Computed values

Al$_{2}$As$_{3}$Ga$_{3}$N$_{2}$ [Cm], $\mathrm{As_{i}}^{0}$ defect, 40-atom cell by DFT-HSE06 -> calculated maximum gap around the Fermi energy 0.401 eV, calculated energy separation between the highest filled and lowest empty states 0.401 eV, total spin magnetic moment of the cell 1 μB, maximum site-projected spin moment 0.132 μB
BaMnS2O8 [P321] by DFT-HSE06 -> calculated maximum gap around the Fermi energy 6.353 eV, calculated energy separation between the highest filled and lowest empty states 6.353 eV, maximum site-projected spin moment 4.479 μB
ordered Ga$_{0.25}$Al$_{0.75}$As$_{0.5}$Sb$_{0.5}$ [P$\bar{4}$m2] by PBEsol+D3 -> calculated maximum gap around the Fermi energy 0.761 eV, calculated energy separation between the highest filled and lowest empty states 0.761 eV
ScOBr, neutral Br vacancy in a sheet, 24-atom cell by HSE12 -> calculated maximum gap around the Fermi energy 3.462 eV, calculated energy separation between the highest filled and lowest empty states 1.573 eV, total spin magnetic moment of the cell 1 μB, maximum site-projected spin moment 0.124 μB
LuNbO$_{8}$Si$_{2}$ [I$\bar{4}$], $\mathrm{Al_{Si}}$ defect (site 2 of 2), 1 in 8 by TASK -> calculated maximum gap around the Fermi energy 3.334 eV, calculated energy separation between the highest filled and lowest empty states 0.000 eV
GaHPRb [P3m1], $\mathrm{V_{H}}^{0}$ defect, 36-atom cell by DFT-HSE06 -> calculated maximum gap around the Fermi energy 0.583 eV, calculated energy separation between the highest filled and lowest empty states 0.517 eV, total spin magnetic moment of the cell 1 μB, maximum site-projected spin moment 0.159 μB
ordered Mg$_{0.125}$Hg$_{0.25}$Zn$_{0.625}$S [P3m1], $\mathrm{Sb_{Zn}}$ defect (site 4 of 5), 1 in 15 by TPSSh -> calculated maximum gap around the Fermi energy 0.864 eV, total spin magnetic moment of the cell 1 μB, maximum site-projected spin moment 0.427 μB
Al$_{3}$As$_{4}$Ga$_{4}$P$_{3}$ [Cm], $\mathrm{H_{i}}^{0}$ defect, 28-atom cell by r2SCAN+rVV10 -> calculated maximum gap around the Fermi energy 0.838 eV, calculated energy separation between the highest filled and lowest empty states 0.160 eV
GdVO4 [I41/a] by HSE12 -> calculated maximum gap around the Fermi energy 4.893 eV, calculated energy separation between the highest filled and lowest empty states 4.893 eV, maximum site-projected spin moment 6.958 μB
rock-salt GaN, $\mathrm{Ru_{Ga}}$ defect, 1 in 16 by r2SCAN+D3(BJ)-ATM -> calculated maximum gap around the Fermi energy 0.279 eV; vs experiment: undoped GaN (P63mc): band gap 3.42 eV (direct)
In4Ga3AlSb8 [Pm], neutral In-on-Ga antisite (site 2 of 3), 32-atom cell by DFT-HSE06 -> calculated maximum gap around the Fermi energy 0.463 eV, calculated energy separation between the highest filled and lowest empty states 0.463 eV
GeO$_{8}$Zr$_{3}$ [I$\bar{4}$2m], $\mathrm{Au_{Zr}}$ defect (8-fold site), 1 in 6 by DFT-HSE06 (remark: doubtful: a hybrid seldom loses a moment, so this one has probably kept a false state from its start) -> calculated maximum gap around the Fermi energy 3.224 eV, calculated energy separation between the highest filled and lowest empty states 0.000 eV, total spin magnetic moment of the cell 0.000 μB, maximum site-projected spin moment 0.000 μB
Zn3S2Te [Imm2], neutral Te vacancy, 30-atom cell by DD-r2SCANH -> calculated maximum gap around the Fermi energy 2.948 eV, calculated energy separation between the highest filled and lowest empty states 2.948 eV
B$_{2}$CaS$_{4}$ [Cccm], $\mathrm{Na_{Ca}}$ defect, 1 in 6 by BEEF-vdW -> calculated maximum gap around the Fermi energy 2.403 eV, calculated energy separation between the highest filled and lowest empty states 0.000 eV
BaCoO$_{7}$P$_{2}$ [P$\bar{1}$], $\mathrm{Si_{P}}$ defect (site 1 of 2), 1 in 12 by DFT-HSE06 (remark: doubtful) -> calculated maximum gap around the Fermi energy 2.135 eV
ordered WSe$_{1.5}$Te$_{0.5}$ [P$\bar{6}$m2] by r2SCAN+rVV10 -> calculated maximum gap around the Fermi energy 0.886 eV, calculated energy separation between the highest filled and lowest empty states 0.886 eV
CrGaSe3 [P-1] by HISS -> calculated maximum gap around the Fermi energy 1.680 eV, calculated energy separation between the highest filled and lowest empty states 1.680 eV, maximum site-projected spin moment 3.186 μB
CaN$_{2}$Si [I$\bar{4}$2d], $\mathrm{Bi_{Si}}$ defect, 1 in 16 by OFR2 -> calculated maximum gap around the Fermi energy 1.589 eV, calculated energy separation between the highest filled and lowest empty states 0.403 eV; vs experiment: undoped CaN2Si (orthorhombic, Pbca): optical gap 4.16 eV (approximate value, diffuse reflection spectrum)
In3Al3P5Sb [Pm], Cd substituting for In (next to 3 P and 1 Sb), 1 in 6 by DFT-HSE06 (remark: doubtful) -> calculated maximum gap around the Fermi energy 0.516 eV
Cd$_{4}$Mg$_{2}$S$_{3}$Se$_{3}$ [P3m1], $\mathrm{Te_{Se}}$ defect (next to 4 Cd), 1 in 12 by DFT-r2SCAN -> calculated maximum gap around the Fermi energy 1.354 eV, calculated energy separation between the highest filled and lowest empty states 1.354 eV
BaHfS$_{3}$ [Cmcm] by HSEsol+SOC -> calculated maximum gap around the Fermi energy 1.192 eV, calculated energy separation between the highest filled and lowest empty states 1.192 eV
GeS$_{2}$ [I$\bar{4}$2d], $\mathrm{I_{S}}$ defect, 1 in 20 by DFT-PBEsol -> calculated maximum gap around the Fermi energy 1.374 eV, calculated energy separation between the highest filled and lowest empty states 0.145 eV; vs experiment: undoped GeS2 (phase not stated): band gap 3.4 eV
HfAt4 [P-1], V substituting for Hf, 1 in 6 by HSE06+D3(BJ) (remark: doubtful) -> calculated maximum gap around the Fermi energy 0.996 eV
ordered Mg$_{0.25}$Zn$_{0.75}$Se$_{0.5}$Te$_{0.5}$ [Cm] by r2SCAN+D3(BJ)-ATM -> calculated maximum gap around the Fermi energy 1.034 eV, calculated energy separation between the highest filled and lowest empty states 1.034 eV